First-principles data

crystal  case  method  remark  result
Al0.67Sc0.33N in the NaCl (B1) structure containing 16.7% gadolinium on the metal sites  fully relaxed, single Al24Sc16Gd8N48 SQS  DFT (PBEsol)  not checked against measurements  a-axis lattice parameter 4.397 Å
bare tetragonal SrTiO3(001), TiO2-ended  etch step HCl(g) → Cl (on 1 Ti) + H (on 1 O) (HCl splitting its H-Cl bond, starting over Ti and O), 1.21 nm² cell  RPBE//r2SCAN+rVV10  not checked against measurements  ΔE_rxn (separated reactants → product) -1.30 eV